Computed values

ordered Sn0.5Si6.5Pb [P-42m]
functional: MACE-MPA-0 (machine-learned potential)
bulk modulus: 68 GPa